Simulation summary

[r2SCAN ΔSCF] amorphous In-Ga-Zn oxide (In:Ga:Zn = 3:2:1), random atom, defect-free (remark: not checked against measurements; a learned potential made the glass): avg. ΔBE(Zn 2p) (16 sites, vs. mean Zn BE of the defect-free film) = -0.01 eV, Zn 2p BE shift vs. the defect-free film's Zn mean (lowest of 16 sites) = -0.47 eV, XPS binding-energy shift of Zn 2p from the zinc average in the defect-free film (highest value among 16 sites) = 0.32 eV, Zn 2p ΔBE spread (1σ over 16 sites) = 0.21 eV, mean Zn 2p core-level binding-energy shift over the 9 sites bonded to 4 O (relative to the Zn mean in the defect-free film) = 0.09 eV, mean Zn 2p core-level binding-energy shift over the 6 sites bonded to 5 O (relative to the Zn mean in the defect-free film) = -0.17 eV
[HSE06 ΔSCF] non-crystalline Al2O3 layer over a non-crystalline InGaZnO4 underlayer, Zn atom (bonded to 3 O at 1.91 to 2.11 Å and 1 S at 2.27 Å; bonded to the added S; 1.7 Å into the amorphous InGaZnO4 from the interface) at an O vacancy with added S (charge 0; 2.6 Å into the amorphous InGaZnO4 from the interface) in a stack (remark: atoms' shifts narrowly missed their lab check; one small model of the interface): Zn 2p core-level shift with respect to the mean binding energy in the interior of a-InGaZnO4 without the defect = 0.33 eV
[r2SCAN ΔSCF] non-crystalline In-Zn oxide of metal composition In:Zn = 1:5, Zn atom (neighbours O at 1.93, 1.94 and 2.02 Å; H at 1.69 Å; nearest metal Zn at 2.70 Å; 1.69 Å from the defect) at an O vacancy holding one H (charge +1; as H on metal; the missing O was bonded to 1 In and 3 Zn; nearest metals Zn at 2.0 Å, Zn at 2.2 Å, In at 2.6 Å, Zn at 2.7 Å and Zn at 3.2 Å) (remark: not checked against measurements; a learned potential made the glass; without the cell's charged background, about 0.2 eV higher per unit of positive charge): core-electron binding energy shift ΔCEBE of Zn 2p from the Zn mean in the defect-free film = 0.09 eV
[HSE06 ΔSCF on r2SCAN geometries] amorphous In-Ga-Zn-O (In:Ga:Zn = 1:3:2), Zn atom (with a share of the trapped electrons; neighbours O at 1.97, 2.04 and 2.13 Å; nearest metal In at 2.57 Å; 2.4 Å from the defect) at interstitial H (charge -1; as a hydroxyl; nearest metals Zn at 2.4 Å, Zn at 2.4 Å, Zn at 2.4 Å, Ga at 2.6 Å and In at 2.7 Å) (remark: not checked against measurements; a learned potential made the glass; metals trap two of the electrons, and in HSE06 such forms are almost never as stable as charge +1; includes a lasting rearrangement of the glass; without the cell's charged background, about 0.2 eV higher per unit of positive charge): core-electron binding energy shift ΔCEBE of Zn 2p from the Zn mean in the defect-free film = -0.52 eV
[r2SCAN ΔSCF] amorphous In-Ga-Zn-O (In:Ga:Zn = 1:3:6), Zn atom (neighbours O at 1.88, 1.90, 1.92 and 2.21 Å; nearest metal Zn at 2.94 Å; 2.33 Å from the defect) at interstitial H (charge +1; as a hydroxyl; nearest metals Zn at 2.3 Å, Ga at 2.5 Å, Ga at 2.6 Å, Zn at 2.7 Å and Ga at 3.1 Å) (remark: not checked against measurements; a learned potential made the glass; without the cell's charged background, about 0.2 eV higher per unit of positive charge): core-electron binding energy shift ΔCEBE of Zn 2p from the Zn mean in the defect-free film = 0.19 eV
[r2SCAN ΔSCF] non-crystalline In-Zn oxide of metal composition In:Zn = 2:1, Zn atom (neighbours O at 1.97, 1.98, 2.03 and 2.04 Å; nearest metal Zn at 3.03 Å), defect-free, melt-quenched sample 7 (remark: not checked against measurements; a learned potential made the glass): core-electron binding energy shift ΔCEBE of Zn 2p from the Zn mean in the defect-free film = -0.03 eV
[HSE06 ΔSCF on r2SCAN geometries] amorphous In-Ga-Zn-O (In:Ga:Zn = 2:1:3), Zn atom (neighbours O at 1.97, 2.10, 2.12 and 2.14 Å; H at 1.65 Å; nearest metal Zn at 2.67 Å; 1.65 Å from the defect) at an O vacancy holding one H (charge -1; as H on metal; the missing O was bonded to 1 In and 3 Zn; nearest metals In at 1.6 Å, Zn at 2.0 Å, Zn at 2.0 Å, Zn at 2.2 Å and Zn at 3.1 Å) (remark: not checked against measurements; a learned potential made the glass; it may ionize in a larger cell; metals trap two of the electrons, and in HSE06 such forms are almost never as stable as charge +1; without the cell's charged background, about 0.2 eV higher per unit of positive charge): core-electron binding energy shift ΔCEBE of Zn 2p from the Zn mean in the defect-free film = -0.17 eV
[LAK ΔSCF on r2SCAN geometries] non-crystalline Ga-Zn oxide of metal composition Ga:Zn = 1:2, Zn atom (with a share of the trapped electrons; neighbours O at 1.94, 2.04 and 2.19 Å; nearest metal Ga at 2.47 Å; 3.65 Å from the defect) at interstitial H (charge -1; as a hydroxyl; nearest metals Zn at 2.5 Å, Ga at 2.5 Å, Zn at 2.6 Å, Zn at 2.7 Å and Zn at 3.0 Å) (remark: not checked against measurements; a learned potential made the glass; metals trap two of the electrons, and in HSE06 such forms are almost never as stable as charge +1; includes a lasting rearrangement of the glass; without the cell's charged background, about 0.2 eV higher per unit of positive charge): core-electron binding energy shift ΔCEBE of Zn 2p from the Zn mean in the defect-free film = -0.18 eV
[PBEsol ΔSCF on r2SCAN geometries] gallium monophosphide, nearest-neighbor S_{P}–Zn_{Ga} pair, charge 0, atom: Zn with 3 P at 2.33 Å and 1 S at 2.49 Å, part of the defect (remark: such values missed their lab check, which had only other elements; one k-point can split like atoms by about 0.3 eV): Zn 2p BE shift referenced to the zinc-on-gallium defect with charge -1 = 0.54 eV
[LAK ΔSCF on r2SCAN geometries] non-crystalline In-Zn oxide of metal composition In:Zn = 1:3, Zn atom (neighbours O at 1.94, 1.98 and 1.99 Å; H at 1.64 Å; nearest metal Zn at 2.80 Å; 1.64 Å from the defect) at an O vacancy holding one H (charge -1; as H on metal; the missing O was bonded to 1 In and 3 Zn; nearest metals Zn at 1.9 Å, Zn at 2.0 Å, Zn at 2.1 Å, In at 2.2 Å and Zn at 3.1 Å) (remark: not checked against measurements; a learned potential made the glass; it may ionize in a larger cell; metals trap two of the electrons, and in HSE06 such forms are almost never as stable as charge +1; without the cell's charged background, about 0.2 eV higher per unit of positive charge): core-electron binding energy shift ΔCEBE of Zn 2p from the Zn mean in the defect-free film = 0.00 eV
[LAK ΔSCF on r2SCAN geometries] amorphous In-Ga-Zn-O (In:Ga:Zn = 5:1:6), Zn atom (with a share of the trapped electrons; neighbours O at 2.08, 2.11 and 2.17 Å; nearest metal Zn at 2.60 Å; 1.56 Å from the defect) at an O vacancy (charge 0; the missing O was bonded to 4 Zn; nearest metals Zn at 1.6 Å, Zn at 1.6 Å, Zn at 1.7 Å, Zn at 2.1 Å and Ga at 3.5 Å) (remark: not checked against measurements; a learned potential made the glass): core-electron binding energy shift ΔCEBE of Zn 2p from the Zn mean in the defect-free film = 0.56 eV
[HSE06 ΔSCF on r2SCAN geometries] non-crystalline Ga-Zn oxide of metal composition Ga:Zn = 1:5, Zn atom (with a share of the trapped electrons; neighbours O at 1.98, 2.04 and 2.09 Å; nearest metal Zn at 2.44 Å; 2.46 Å from the defect) at interstitial H (charge -1; as a hydroxyl; nearest metals Zn at 2.4 Å, Zn at 2.5 Å, Zn at 2.5 Å, Zn at 2.8 Å and Zn at 3.1 Å) (remark: not checked against measurements; a learned potential made the glass; it may ionize in a larger cell; metals trap two of the electrons, and in HSE06 such forms are almost never as stable as charge +1; without the cell's charged background, about 0.2 eV higher per unit of positive charge): core-electron binding energy shift ΔCEBE of Zn 2p from the Zn mean in the defect-free film = -0.64 eV
[r2SCAN ΔSCF] amorphous In-Ga-Zn-O (In:Ga:Zn = 3:1:1), Zn atom (neighbours O at 1.98, 2.02, 2.08, 2.14 and 2.17 Å; nearest metal In at 2.89 Å), defect-free, melt-quenched sample 7 (remark: not checked against measurements; a learned potential made the glass): core-electron binding energy shift ΔCEBE of Zn 2p from the Zn mean in the defect-free film = 0.00 eV
[r2SCAN ΔSCF on HSE06 geometries] non-crystalline Al2O3 layer over a non-crystalline InGa3Zn2O8 underlayer, Zn atom (bonded to 5 O at 2.00 to 2.27 Å; bonded to the added O; 5.8 Å into the amorphous InGa3Zn2O8 from the interface) at interstitial O (charge 0; 6.4 Å into the amorphous InGa3Zn2O8 from the interface) in a stack (remark: atoms' shifts narrowly missed their lab check; one small model of the interface; includes a wider rearrangement of the stack; atoms move off their sites): Zn 2p CLS vs. the same atom with the defect absent = -0.11 eV
[HSE06 ΔSCF on r2SCAN geometries] amorphous Ga-Zn oxide (Ga:Zn = 1:1), Zn atom (neighbours O at 1.88, 1.94, 2.03 and 2.12 Å; nearest metal Ga at 2.81 Å; 2.55 Å from the defect) at an O vacancy (charge +2; the missing O was bonded to 1 Ga and 2 Zn; nearest metals Zn at 2.5 Å, Zn at 2.5 Å, Ga at 2.8 Å, Ga at 3.1 Å and Ga at 3.4 Å) (remark: not checked against measurements; a learned potential made the glass; includes a lasting rearrangement of the glass; without the cell's charged background, about 0.2 eV higher per unit of positive charge): core-electron binding energy shift ΔCEBE of Zn 2p from the Zn mean in the defect-free film = 0.44 eV
[PBEsol ΔSCF on HSE06 geometries] non-crystalline Al2O3 layer over a non-crystalline InGaZn4O7 underlayer, Zn atom (bonded to 3 O at 1.97 to 2.11 Å and 1 N at 2.05 Å; bonded to the added N; 0.4 Å into the amorphous InGaZn4O7 from the interface) at an O vacancy with 2 N in place of 2 O beside it (charge +3; spin moment 1 μB; 0.8 Å into the amorphous Al2O3 from the interface) in a stack (remark: atoms' shifts narrowly missed their lab check; one small model of the interface; the mean of any spin-split line; includes a wider rearrangement of the stack; atoms move off their sites): Zn 2p core-level shift with respect to the mean binding energy in the interior of a-InGaZn4O7 without the defect = 0.97 eV
[HSE06 ΔSCF] a-SiO2-coated a-InGaZnO4 (model structure 2), Zn atom (bonded to 4 O at 1.97 to 2.18 Å; 4.5 Å from the defect's centre; 0.9 Å into the amorphous InGaZnO4 from the interface) at an O vacancy with 2 N in place of 2 O beside it (charge +6; 4.0 Å into the amorphous InGaZnO4 from the interface) in a stack (remark: atoms' shifts narrowly missed their lab check; one small model of the interface; includes a wider rearrangement of the stack; an unsure alignment; atoms move off their sites; the defect has rebonded away from its first site): Zn 2p core-level shift with respect to the mean binding energy in the interior of a-InGaZnO4 without the defect = 2.16 eV
[LAK ΔSCF on r2SCAN geometries] amorphous In-Ga-Zn-O (In:Ga:Zn = 1:4:1), metal atom (of those within 4 Å) whose 1s level changes most at interstitial H (charge +1) (remark: not checked against measurements; a learned potential made the glass; without the cell's charged background, about 0.2 eV higher per unit of positive charge; some sites include a lasting rearrangement of the glass): Zn 2p CLS (min. of 5 Zn sites, site BE minus average Zn BE in the defect-free film) = -0.30 eV, maximum ΔE_B(Zn 2p) over 5 Zn-occupied sites, referenced to the mean for Zn in the defect-free film = 1.01 eV
[r2SCAN ΔSCF] amorphous In-Ga-Zn-O (In:Ga:Zn = 4:1:1), Zn atom (with a share of the trapped electrons; neighbours O at 1.93, 1.94 and 2.15 Å; nearest metal In at 2.64 Å; 1.76 Å from the defect) at an O vacancy with one H 3.6 Å away (charge -1; as H on metal; the missing O was bonded to 2 In, 1 Ga and 1 Zn; the metals nearest to the vacant site are Zn at 1.8 Å, In at 1.8 Å, Zn at 2.5 Å, In at 2.7 Å and In at 3.5 Å) (remark: not checked against measurements; a learned potential made the glass; it may ionize in a larger cell; metals trap two of the electrons, and in HSE06 such forms are almost never as stable as charge +1; without the cell's charged background, about 0.2 eV higher per unit of positive charge): core-electron binding energy shift ΔCEBE of Zn 2p from the Zn mean in the defect-free film = -0.20 eV
[HSE06 ΔSCF on r2SCAN geometries] corundum (aluminium oxide), nearest-neighbor Zn_{Al}–Zr_{Al} pair, charge 0, atom: Zn with 6 O at 1.91 to 2.30 Å, part of the defect (remark: such values missed their lab check, which had only other elements): Zn 2p BE shift referenced to the zinc-on-aluminum defect with charge -1 = 0.71 eV
[PBEsol ΔSCF on HSE06 geometries] non-crystalline HfO2 layer over a non-crystalline InGaZn4O7 underlayer, Zn atom (bonded to 4 O at 1.93 to 2.03 Å; 2.7 Å from the defect's centre; 0.3 Å into the amorphous HfO2 from the interface) at an O vacancy (charge +2; 2.0 Å into the amorphous InGaZn4O7 from the interface) in a stack (remark: atoms' shifts narrowly missed their lab check; one small model of the interface; includes a wider rearrangement of the stack; atoms move off their sites): Zn 2p CLS vs. the same atom with the defect absent = 0.33 eV, Zn 2p core-level shift in the initial-state approximation, with respect to the same atom in the absence of the defect = 0.41 eV, final-state component of the Zn 2p CLS vs. the same atom in the defect-free cell = -0.08 eV
[r2SCAN ΔSCF] non-crystalline In-Zn oxide of metal composition In:Zn = 1:2, metal atom (of those within 4 Å) whose 1s level changes most at an O vacancy (charge +2) (remark: not checked against measurements; a learned potential made the glass; without the cell's charged background, about 0.2 eV higher per unit of positive charge; some sites include a lasting rearrangement of the glass): mean Zn 2p core-level binding-energy shift over 22 Zn sites (relative to the Zn mean in the defect-free film) = 0.67 eV, Zn 2p CLS (min. of 22 Zn sites, site BE minus average Zn BE in the defect-free film) = -0.18 eV, maximum ΔE_B(Zn 2p) over 22 Zn-occupied sites, referenced to the mean for Zn in the defect-free film = 1.27 eV, mean Zn 2p core-level binding-energy shift over the 15 sites bonded to 3 O (relative to the Zn mean in the defect-free film) = 0.85 eV, mean Zn 2p core-level binding-energy shift over the 7 sites bonded to 4 O (relative to the Zn mean in the defect-free film) = 0.29 eV
[r2SCAN ΔSCF] amorphous InGaZnO4 (cooled at 3 K/ps), nearest metal to an H on metal at interstitial H (charge -1) (remark: not checked against measurements; a learned potential made the glass; without the cell's charged background, about 0.2 eV higher per unit of positive charge; some sites include a lasting rearrangement of the glass; most sites probably have a lower form): mean core-level binding-energy shift ΔE_B of Zn 2p (6 sites bonded to 4 O and 1 H, zero at the Zn average of the defect-free film) = -0.03 eV
[r2SCAN ΔSCF] amorphous In-Ga-Zn-O (In:Ga:Zn = 1:1:2), metal atom (of those within 4 Å) whose 1s level changes most at an O vacancy (charge +2) (remark: not checked against measurements; a learned potential made the glass; without the cell's charged background, about 0.2 eV higher per unit of positive charge; some sites include a lasting rearrangement of the glass): mean Zn 2p core-level binding-energy shift over 22 Zn sites (relative to the Zn mean in the defect-free film) = 0.71 eV, Zn 2p CLS (min. of 22 Zn sites, site BE minus average Zn BE in the defect-free film) = -0.14 eV, maximum ΔE_B(Zn 2p) over 22 Zn-occupied sites, referenced to the mean for Zn in the defect-free film = 1.03 eV, mean Zn 2p core-level binding-energy shift over the 18 sites bonded to 3 O (relative to the Zn mean in the defect-free film) = 0.78 eV, mean Zn 2p core-level binding-energy shift over the 3 sites bonded to 4 O (relative to the Zn mean in the defect-free film) = 0.45 eV